When rutile GeO2 (P42/mnm) doped with W on 2.08% of the Ge sites (7.5×10²⁰ cm⁻³) (neutral dopant array, unrelaxed cell (undoped r2SCAN lattice), site symmetry mmm, SOC off) is calculated with LAK on r2SCAN geometries (remark: not checked against measurements; another form is close in energy, and other methods may prefer it), the calculated centre of the lowest majority-spin W d defect level in the gap relative to the valence-band edge is 1.69 eV, the calculated bottom of the lowest majority-spin W d level in the gap (above the valence band edge) is 1.69 eV, the calculated upper edge of the lowest majority-spin W d gap state, relative to the VBM is 1.70 eV, the filling of the lowest in-gap W d level (majority spin) is 100 % and the share on W of the lowest majority-spin W d level in the gap is 78 %.